DFT results

- intermetallic YNiRh4 [Cmmm]: PBEsol mean distance from Rh to its 6 nearest neighbours 2.568 Å